Relaxed structures from a DFT study of In on Si's site at the Si core of the Frank partial of vacancy type in SiC (P63mc)

They can include metastable forms and reference structures, such as a clean host or a free molecule. Learned potentials proposed many of the starting structures, and made any amorphous part.

The defect in the dipole's cell (C360InSi359, charge -1), relaxed in r2SCAN:
720
Lattice="15.9459 -19.0004 0.0069 16.0182 19.0004 0.1043 0 0 12.3107" pbc="T T T"
Si 19.473 -8.437 0.049
C 14.194 -6.484 0.05
C 21.251 -9.003 0.051
C 19.478 -6.552 0.071
Si 15.982 -5.928 0.068
Si 21.234 -5.87 0.075
C 16.027 -4.059 0.105
C 21.245 -4.012 0.092
C 10.707 -3.704 0.067
Si 17.793 -3.438 0.111
Si 12.547 -3.335 0.104
Si 21.332 -0.92 0.127
C 8.988 2.862 0.12
Si 21.254 3.988 0.147
C 10.689 5.599 0.117
Si 7.117 5.742 0.066
C 16.012 5.927 0.124
C 21.278 5.854 0.106
Si 12.459 6.37 0.12
Si 17.773 6.569 0.116
C 7.127 7.647 0.065
C 12.47 8.246 0.097
C 17.77 8.462 0.091
Si 10.661 8.674 0.087
Si 15.993 9.075 0.091
C 10.665 10.551 0.064
C 17.862 -1.565 0.151
C 12.687 -1.51 0.188
Si 10.978 -0.871 0.237
Si 16.128 -0.936 0.162
C 16.123 0.929 0.195
Si 14.39 1.548 0.209
Si 19.547 1.548 0.223
C 14.295 3.408 0.164
C 19.495 3.422 0.157
Si 10.734 3.742 0.155
Si 16.034 4.054 0.154
C 11.041 0.917 0.295
C 21.28 0.916 0.305
Si 9.221 1.023 0.399
Si 6.352 0.232 1.223
C 4.49 -0.356 1.344
C 25.409 0.731 1.316
C 7.996 -3.314 1.406
C 2.626 -2.901 1.443
Si 4.454 -2.305 1.417
Si 0.787 0.325 1.423
C 16.785 -16.75 1.468
C 18.619 -14.2 1.519
C 13.253 -14.006 1.5
Si 15.044 -13.471 1.512
Si 20.407 -13.52 1.547
C 15.05 -11.557 1.543
C 9.732 -11.084 1.518
Si 13.291 -10.812 1.536
C 7.945 -8.379 1.501
Si 11.514 -8.14 1.538
C 6.163 -5.67 1.476
Si 7.968 -5.22 1.461
C 30.896 -0.303 1.536
Si 27.245 0.604 1.47
C 6.348 2.284 1.479
Si 2.664 2.879 1.468
C 20.402 -11.592 1.574
Si 18.609 -10.996 1.561
C 18.597 -9.099 1.581
C 13.267 -8.921 1.555
C 23.924 -8.758 1.601
Si 16.83 -8.455 1.577
Si 22.118 -8.311 1.596
C 16.842 -6.567 1.604
C 22.115 -6.448 1.611
C 11.518 -6.259 1.556
Si 18.61 -5.938 1.614
Si 13.339 -5.829 1.592
Si 23.864 -5.71 1.6
C 18.642 -4.066 1.643
C 13.395 -3.98 1.639
C 23.837 -3.894 1.597
Si 20.399 -3.407 1.643
Si 25.562 -3.068 1.594
Si 9.815 -3.009 1.61
C 29.113 -2.938 1.566
In 24.293 -1.049 1.556
C 27.419 2.593 1.567
Si 29.216 3.064 1.576
Si 8.037 3.305 1.632
Si 23.882 3.817 1.576
C 8.029 5.213 1.618
C 23.934 5.665 1.589
Si 25.757 6.019 1.601
Si 9.778 6.092 1.647
Si 20.418 6.509 1.643
C 9.798 7.973 1.629
Si 7.982 8.368 1.606
C 15.126 8.418 1.635
C 20.418 8.393 1.621
Si 23.994 8.731 1.608
Si 13.331 8.935 1.631
Si 18.656 9.077 1.625
C 13.322 10.832 1.608
C 18.642 10.976 1.606
Si 11.513 11.287 1.601
Si 22.201 11.419 1.602
Si 16.857 11.632 1.604
C 11.502 13.195 1.588
C 16.84 13.555 1.582
Si 13.214 14.081 1.58
Si 18.636 14.174 1.575
Si 14.969 16.756 1.553
Si 15.181 -3.417 1.65
C 15.271 -1.554 1.699
C 20.48 -1.547 1.684
Si 13.547 -0.916 1.725
Si 18.729 -0.941 1.694
Si 16.962 1.56 1.732
C 11.68 3.318 1.706
C 16.897 3.437 1.696
C 22.099 3.362 1.69
Si 13.412 3.986 1.697
Si 18.645 4.053 1.691
C 13.373 5.836 1.664
C 18.643 5.931 1.658
Si 15.128 6.533 1.659
C 9.947 -1.179 1.805
C 13.566 0.926 1.758
C 18.696 0.926 1.752
Si 11.828 1.504 1.809
Si 22.191 1.506 1.882
C 8.762 -0.069 2.047
C 7.279 -0.558 2.611
Si 24.533 1.338 2.812
Si 7.178 -2.508 2.9
Si 3.563 0.306 2.916
C 14.052 -16.68 3.005
Si 15.877 -16.093 3.014
C 15.919 -14.166 3.047
Si 12.391 -13.28 3.043
Si 8.847 -7.843 3.04
C 8.831 -5.944 3.018
Si 5.31 -4.945 3.007
C 5.343 -3.001 2.966
C 1.717 -0.324 2.953
C 28.071 -0.252 3.036
C 3.586 2.237 2.999
Si 5.403 2.907 3.026
Si 17.715 -13.554 3.063
C 17.719 -11.635 3.094
C 12.389 -11.368 3.071
Si 15.946 -10.963 3.088
Si 21.265 -10.888 3.122
Si 10.639 -10.559 3.06
C 15.936 -9.069 3.11
C 21.251 -9.003 3.13
C 10.601 -8.668 3.071
Si 14.179 -8.361 3.102
Si 19.472 -8.437 3.127
Si 24.799 -8.048 3.14
C 14.194 -6.484 3.128
C 24.803 -6.183 3.138
Si 15.982 -5.928 3.147
Si 10.66 -5.568 3.095
Si 26.533 -5.294 3.144
C 10.707 -3.705 3.145
Si 28.158 -2.343 3.102
Si 29.961 0.361 3.073
C 24.709 3.146 3.112
Si 26.559 3.356 3.112
C 5.383 4.868 3.08
C 26.611 5.275 3.137
Si 7.117 5.742 3.144
Si 23.076 6.338 3.14
C 7.127 7.647 3.142
C 23.077 8.213 3.146
C 10.665 10.551 3.144
C 21.303 10.851 3.143
C 15.975 10.978 3.147
Si 14.174 11.547 3.143
Si 19.537 11.588 3.141
C 14.148 13.488 3.123
C 19.527 13.508 3.119
Si 15.926 14.187 3.118
C 15.903 16.117 3.095
Si 17.724 16.751 3.083
C 19.476 -6.554 3.15
Si 21.233 -5.873 3.153
C 16.027 -4.059 3.184
C 21.241 -4.017 3.176
Si 17.793 -3.438 3.189
C 26.529 -3.393 3.152
Si 12.547 -3.335 3.182
Si 22.978 -3.324 3.156
C 17.864 -1.565 3.23
Si 16.129 -0.936 3.239
C 8.988 2.862 3.197
C 14.295 3.407 3.241
C 19.495 3.423 3.234
Si 10.734 3.742 3.232
Si 21.255 3.988 3.223
Si 16.035 4.054 3.231
C 10.689 5.599 3.194
C 16.012 5.927 3.201
C 21.278 5.854 3.184
Si 12.459 6.37 3.197
Si 17.773 6.569 3.193
C 12.47 8.246 3.175
C 17.77 8.462 3.169
Si 10.661 8.674 3.165
Si 21.321 8.959 3.156
Si 15.993 9.075 3.169
C 12.687 -1.51 3.265
C 23.036 -1.485 3.276
Si 10.978 -0.871 3.314
Si 21.324 -0.925 3.257
C 16.124 0.929 3.272
Si 14.39 1.548 3.286
Si 19.546 1.55 3.3
C 11.041 0.917 3.373
C 21.281 0.917 3.383
Si 9.221 1.023 3.477
Si 6.352 0.232 4.301
C 4.49 -0.356 4.421
C 25.25 0.46 4.414
C 16.785 -16.751 4.547
Si 7.968 -5.22 4.539
C 7.996 -3.314 4.483
C 2.626 -2.901 4.52
Si 4.454 -2.305 4.494
Si 0.786 0.325 4.502
Si 27.179 0.533 4.549
Si 2.664 2.878 4.547
C 18.619 -14.201 4.598
C 13.235 -14.03 4.577
Si 15.033 -13.484 4.59
Si 20.406 -13.52 4.626
C 15.044 -11.565 4.62
C 9.732 -11.086 4.596
Si 18.609 -10.996 4.64
Si 13.288 -10.815 4.615
C 13.266 -8.923 4.633
C 7.945 -8.38 4.579
Si 11.514 -8.141 4.617
C 11.518 -6.26 4.634
C 6.163 -5.671 4.553
C 29.116 -2.937 4.646
Si 24.198 -1.113 4.634
C 30.895 -0.304 4.614
C 6.348 2.284 4.557
C 27.367 2.531 4.639
Si 14.97 16.755 4.632
C 20.401 -11.592 4.652
C 18.597 -9.098 4.66
C 23.925 -8.757 4.678
Si 16.83 -8.455 4.656
Si 22.119 -8.311 4.674
C 16.842 -6.567 4.683
C 22.118 -6.447 4.689
Si 18.609 -5.938 4.692
Si 13.339 -5.829 4.67
Si 23.871 -5.725 4.681
C 18.639 -4.067 4.723
C 13.395 -3.981 4.717
C 23.852 -3.916 4.683
Si 15.18 -3.417 4.728
Si 20.39 -3.405 4.722
Si 9.814 -3.009 4.687
Si 25.497 -2.986 4.663
Si 29.188 3.031 4.651
Si 8.037 3.305 4.71
Si 23.881 3.818 4.662
C 8.029 5.213 4.696
C 23.932 5.664 4.672
C 13.373 5.836 4.741
C 18.642 5.931 4.736
Si 25.755 6.016 4.68
Si 9.777 6.091 4.725
Si 15.128 6.532 4.736
Si 20.417 6.508 4.721
C 9.798 7.973 4.707
Si 7.982 8.368 4.683
C 15.126 8.417 4.712
C 20.418 8.393 4.699
Si 23.994 8.73 4.687
Si 13.332 8.934 4.709
Si 18.656 9.077 4.703
C 13.323 10.83 4.686
C 18.642 10.976 4.684
Si 11.514 11.284 4.685
Si 22.201 11.419 4.679
Si 16.857 11.632 4.681
C 11.504 13.187 4.677
C 16.841 13.555 4.66
Si 13.215 14.081 4.66
Si 18.636 14.174 4.653
C 15.271 -1.553 4.777
C 20.448 -1.546 4.784
Si 13.547 -0.916 4.802
Si 18.711 -0.938 4.783
C 13.566 0.926 4.835
C 18.693 0.929 4.829
Si 16.959 1.561 4.81
C 11.68 3.318 4.783
C 16.896 3.438 4.774
C 22.098 3.363 4.769
Si 13.412 3.986 4.775
Si 18.645 4.053 4.768
C 9.946 -1.179 4.882
Si 11.828 1.504 4.886
Si 22.17 1.512 4.961
C 8.761 -0.068 5.124
C 7.279 -0.558 5.689
Si 24.475 1.275 5.904
C 5.344 -3.001 6.044
Si 7.177 -2.508 5.977
C 1.717 -0.324 6.03
Si 3.563 0.305 5.994
C 14.04 -16.689 6.082
Si 15.871 -16.097 6.091
C 15.914 -14.171 6.124
Si 17.712 -13.556 6.14
Si 12.382 -13.292 6.121
C 12.384 -11.377 6.148
Si 10.637 -10.562 6.138
C 10.6 -8.67 6.149
Si 8.847 -7.843 6.117
C 8.831 -5.944 6.096
Si 5.311 -4.945 6.084
C 28.057 -0.269 6.115
Si 29.955 0.355 6.149
C 3.586 2.237 6.077
Si 5.403 2.906 6.104
C 17.717 -11.637 6.171
Si 15.943 -10.967 6.165
Si 21.264 -10.888 6.2
C 15.935 -9.072 6.187
C 21.252 -9.002 6.208
Si 14.179 -8.362 6.179
Si 19.474 -8.435 6.204
Si 24.8 -8.052 6.219
C 14.194 -6.485 6.206
C 19.481 -6.549 6.228
C 24.804 -6.188 6.219
Si 15.981 -5.928 6.225
Si 21.238 -5.867 6.229
Si 10.66 -5.568 6.173
Si 26.523 -5.278 6.212
C 10.706 -3.705 6.223
Si 22.997 -3.323 6.214
C 26.496 -3.348 6.204
Si 28.155 -2.339 6.176
C 23.153 -1.427 6.213
C 24.699 3.098 6.174
Si 26.542 3.329 6.189
C 5.383 4.868 6.157
C 26.602 5.255 6.213
Si 7.117 5.742 6.222
Si 23.074 6.337 6.219
C 7.126 7.647 6.22
C 23.076 8.213 6.224
C 17.769 8.462 6.246
Si 10.661 8.672 6.243
Si 21.321 8.959 6.234
Si 15.993 9.075 6.246
C 10.665 10.548 6.223
C 21.303 10.85 6.221
C 15.976 10.978 6.225
Si 14.175 11.548 6.22
Si 19.537 11.588 6.219
C 14.15 13.489 6.201
C 19.527 13.508 6.196
Si 15.927 14.187 6.195
C 15.904 16.116 6.173
Si 17.725 16.751 6.161
C 16.025 -4.059 6.262
C 21.253 -4.003 6.251
Si 17.79 -3.438 6.268
Si 12.546 -3.334 6.26
C 17.854 -1.565 6.314
C 12.686 -1.51 6.342
Si 16.123 -0.935 6.321
Si 21.354 -0.92 6.31
C 16.123 0.93 6.35
C 8.988 2.862 6.275
C 14.294 3.408 6.319
C 19.494 3.421 6.312
Si 10.734 3.742 6.31
Si 21.252 3.989 6.302
Si 16.034 4.054 6.309
C 10.69 5.599 6.272
C 16.012 5.927 6.28
C 21.276 5.854 6.262
Si 12.46 6.369 6.275
Si 17.772 6.569 6.271
C 12.47 8.246 6.253
Si 10.977 -0.871 6.391
Si 14.389 1.549 6.364
Si 19.541 1.548 6.379
C 11.041 0.917 6.45
C 21.275 0.914 6.461
Si 9.221 1.023 6.554
Si 6.352 0.231 7.378
C 4.491 -0.357 7.499
C 25.254 0.46 7.5
C 16.781 -16.753 7.623
C 6.163 -5.671 7.631
Si 7.968 -5.22 7.617
C 7.996 -3.314 7.561
C 2.627 -2.901 7.598
Si 4.454 -2.305 7.572
Si 0.785 0.323 7.578
Si 27.179 0.53 7.632
C 6.348 2.283 7.634
Si 2.662 2.877 7.623
C 18.617 -14.201 7.675
C 13.232 -14.034 7.655
Si 15.03 -13.486 7.668
Si 20.406 -13.52 7.703
C 15.042 -11.567 7.698
C 20.401 -11.592 7.729
C 9.73 -11.091 7.673
Si 18.608 -10.997 7.717
Si 13.286 -10.818 7.691
C 18.598 -9.098 7.736
C 13.265 -8.926 7.71
Si 16.83 -8.455 7.732
C 7.945 -8.379 7.656
Si 11.514 -8.142 7.694
C 11.518 -6.26 7.712
Si 13.338 -5.829 7.747
Si 25.5 -2.984 7.747
C 29.11 -2.938 7.72
Si 24.226 -1.111 7.695
C 30.891 -0.306 7.69
C 27.364 2.525 7.718
Si 29.184 3.027 7.73
Si 23.878 3.801 7.732
C 23.932 5.652 7.743
C 11.498 13.204 7.744
C 16.842 13.554 7.737
Si 13.216 14.083 7.735
Si 18.637 14.174 7.73
Si 14.969 16.753 7.708
C 23.924 -8.759 7.756
Si 22.119 -8.31 7.751
C 16.843 -6.567 7.76
C 22.119 -6.444 7.766
Si 18.611 -5.936 7.77
Si 23.87 -5.721 7.756
C 18.644 -4.065 7.799
C 13.393 -3.981 7.794
C 23.849 -3.904 7.752
Si 15.178 -3.417 7.806
Si 20.398 -3.405 7.798
Si 9.814 -3.009 7.765
C 20.481 -1.546 7.841
Si 8.037 3.305 7.788
C 22.093 3.36 7.846
Si 18.644 4.053 7.847
C 8.029 5.213 7.774
C 13.373 5.836 7.819
C 18.641 5.931 7.814
Si 25.753 6.008 7.757
Si 9.777 6.091 7.802
Si 15.127 6.533 7.814
Si 20.415 6.509 7.799
C 9.797 7.971 7.784
Si 7.982 8.367 7.761
C 15.125 8.419 7.79
C 20.417 8.393 7.777
Si 23.994 8.731 7.763
Si 13.33 8.936 7.787
Si 18.655 9.077 7.781
C 13.321 10.834 7.763
C 18.642 10.976 7.761
Si 11.511 11.291 7.757
Si 22.201 11.419 7.757
Si 16.858 11.632 7.759
C 15.264 -1.553 7.854
Si 13.543 -0.915 7.88
Si 18.725 -0.94 7.851
C 13.565 0.926 7.913
C 18.694 0.927 7.908
Si 16.959 1.56 7.888
C 11.679 3.318 7.861
C 16.896 3.437 7.852
Si 13.411 3.986 7.853
C 9.946 -1.179 7.96
Si 11.827 1.505 7.964
Si 22.167 1.511 8.039
C 8.761 -0.068 8.202
C 7.279 -0.558 8.766
Si 24.475 1.275 8.991
C 5.344 -3.001 9.122
Si 7.178 -2.508 9.055
C 1.718 -0.324 9.107
Si 3.563 0.305 9.071
C 14.04 -16.689 9.16
Si 15.871 -16.097 9.168
C 15.914 -14.171 9.202
Si 17.712 -13.556 9.217
Si 12.381 -13.293 9.2
C 17.717 -11.637 9.248
C 12.384 -11.378 9.226
Si 15.943 -10.967 9.242
Si 10.637 -10.562 9.215
C 10.6 -8.67 9.225
Si 8.847 -7.843 9.195
C 8.831 -5.944 9.174
Si 5.311 -4.945 9.162
C 23.155 -1.428 9.237
C 28.06 -0.27 9.194
Si 29.956 0.355 9.227
C 3.586 2.237 9.153
Si 5.403 2.906 9.181
C 24.697 3.099 9.248
C 5.383 4.868 9.234
C 15.904 16.116 9.249
Si 17.725 16.751 9.238
Si 21.265 -10.888 9.277
C 15.935 -9.072 9.263
C 21.252 -9.002 9.284
Si 14.179 -8.362 9.256
Si 19.474 -8.435 9.282
Si 24.8 -8.052 9.295
C 14.194 -6.485 9.283
C 19.481 -6.549 9.305
C 24.804 -6.187 9.291
Si 15.981 -5.928 9.301
Si 21.239 -5.867 9.309
Si 10.66 -5.568 9.25
Si 26.523 -5.277 9.29
C 16.025 -4.059 9.338
C 21.253 -4.002 9.329
C 10.706 -3.705 9.301
Si 17.79 -3.438 9.343
Si 12.546 -3.334 9.338
Si 22.998 -3.322 9.29
C 26.496 -3.347 9.284
Si 28.155 -2.34 9.255
Si 26.541 3.328 9.269
C 26.601 5.255 9.292
C 10.69 5.599 9.35
Si 7.117 5.742 9.299
C 21.276 5.854 9.339
Si 23.073 6.339 9.291
Si 17.772 6.569 9.349
C 7.126 7.647 9.298
C 12.47 8.246 9.33
C 23.075 8.214 9.299
C 17.769 8.462 9.324
Si 10.661 8.672 9.319
Si 21.32 8.96 9.311
Si 15.993 9.075 9.324
C 10.665 10.548 9.296
C 21.303 10.851 9.298
C 15.975 10.979 9.302
Si 14.175 11.548 9.298
Si 19.537 11.588 9.296
C 14.15 13.489 9.276
C 19.527 13.508 9.274
Si 15.927 14.186 9.272
C 17.854 -1.565 9.378
C 12.686 -1.51 9.422
Si 16.122 -0.935 9.392
Si 21.356 -0.921 9.385
C 16.122 0.93 9.427
Si 14.389 1.549 9.442
C 8.988 2.862 9.353
C 14.294 3.408 9.397
C 19.494 3.421 9.39
Si 10.734 3.742 9.388
Si 21.251 3.989 9.381
Si 16.034 4.054 9.387
C 16.012 5.928 9.357
Si 12.459 6.369 9.353
Si 10.977 -0.87 9.47
C 11.041 0.917 9.528
C 21.277 0.913 9.54
Si 19.543 1.547 9.458
Si 9.221 1.023 9.632
Si 6.352 0.232 10.456
C 7.996 -3.314 10.639
Si 4.454 -2.305 10.649
C 4.49 -0.356 10.576
C 25.254 0.456 10.576
C 16.785 -16.751 10.7
C 13.235 -14.03 10.733
Si 15.033 -13.484 10.745
C 7.945 -8.38 10.733
C 6.163 -5.671 10.709
Si 7.968 -5.22 10.694
C 2.626 -2.901 10.676
Si 0.788 0.324 10.655
Si 27.183 0.529 10.713
C 6.348 2.284 10.712
Si 2.664 2.878 10.7
C 18.619 -14.201 10.751
Si 20.406 -13.52 10.78
C 15.043 -11.565 10.775
C 20.401 -11.592 10.806
C 9.731 -11.086 10.75
Si 18.609 -10.996 10.794
Si 13.288 -10.815 10.768
C 18.598 -9.098 10.813
C 13.266 -8.924 10.786
C 23.925 -8.757 10.834
Si 16.83 -8.455 10.809
Si 22.119 -8.31 10.829
Si 11.514 -8.141 10.771
C 16.842 -6.567 10.836
C 22.119 -6.446 10.843
C 11.518 -6.26 10.789
Si 18.609 -5.937 10.847
Si 13.339 -5.829 10.824
Si 23.872 -5.723 10.831
C 23.854 -3.914 10.823
Si 9.814 -3.009 10.843
Si 25.497 -2.982 10.831
C 29.116 -2.937 10.796
Si 24.195 -1.109 10.756
C 30.897 -0.305 10.766
C 27.365 2.528 10.799
Si 29.187 3.03 10.81
Si 23.875 3.822 10.801
C 23.931 5.668 10.815
Si 25.754 6.015 10.834
Si 7.982 8.368 10.839
Si 23.994 8.73 10.84
C 13.323 10.831 10.84
C 18.642 10.976 10.839
Si 11.513 11.284 10.83
Si 22.201 11.419 10.835
Si 16.857 11.632 10.837
C 11.504 13.188 10.811
C 16.841 13.555 10.815
Si 13.215 14.081 10.811
Si 18.636 14.174 10.808
Si 14.971 16.754 10.785
C 18.639 -4.067 10.874
C 13.395 -3.98 10.872
Si 15.18 -3.417 10.883
Si 20.39 -3.404 10.875
C 15.271 -1.553 10.932
C 20.447 -1.545 10.899
Si 18.71 -0.938 10.919
Si 8.037 3.305 10.865
C 11.68 3.318 10.939
C 16.896 3.438 10.929
C 22.095 3.363 10.922
Si 13.412 3.986 10.931
Si 18.645 4.053 10.925
C 8.029 5.213 10.851
C 13.373 5.837 10.897
C 18.642 5.931 10.891
Si 9.777 6.091 10.88
Si 15.128 6.532 10.892
Si 20.417 6.509 10.876
C 9.798 7.973 10.861
C 15.126 8.418 10.868
C 20.418 8.393 10.854
Si 13.332 8.934 10.865
Si 18.656 9.077 10.858
C 9.946 -1.179 11.038
Si 13.547 -0.916 10.958
C 13.566 0.926 10.991
C 18.692 0.928 10.986
Si 11.827 1.504 11.042
Si 16.959 1.561 10.966
Si 22.185 1.51 11.119
C 8.761 -0.068 11.28
C 7.279 -0.558 11.844
Si 7.177 -2.508 12.133
Si 3.563 0.306 12.149
Si 24.537 1.324 12.065
C 14.051 -16.682 12.237
Si 15.877 -16.094 12.244
Si 5.31 -4.945 12.24
C 5.343 -3.001 12.2
C 23.041 -1.468 12.174
C 1.718 -0.324 12.185
C 3.586 2.237 12.231
C 15.919 -14.167 12.279
Si 17.715 -13.554 12.294
Si 12.389 -13.281 12.277
C 17.719 -11.636 12.325
C 12.388 -11.369 12.303
Si 15.946 -10.963 12.319
Si 10.639 -10.559 12.292
C 15.936 -9.069 12.34
C 10.601 -8.668 12.303
Si 14.179 -8.361 12.333
Si 8.846 -7.843 12.272
C 8.831 -5.944 12.251
Si 10.66 -5.568 12.328
C 26.527 -3.39 12.337
Si 22.983 -3.315 12.348
Si 28.16 -2.342 12.331
C 28.078 -0.26 12.269
Si 29.964 0.358 12.302
Si 5.403 2.907 12.259
C 24.703 3.151 12.309
Si 26.555 3.351 12.35
C 5.383 4.868 12.312
C 15.903 16.117 12.328
Si 17.725 16.751 12.316
Si 21.265 -10.888 12.354
Si 24.799 -8.048 12.375
C 24.803 -6.183 12.371
Si 26.532 -5.292 12.357
C 26.609 5.273 12.368
Si 23.075 6.339 12.371
C 23.076 8.214 12.378
Si 21.321 8.959 12.389
C 21.303 10.851 12.376
C 15.975 10.979 12.38
Si 14.174 11.547 12.375
Si 19.537 11.588 12.374
C 14.148 13.489 12.355
C 19.527 13.508 12.352
Si 15.926 14.187 12.35
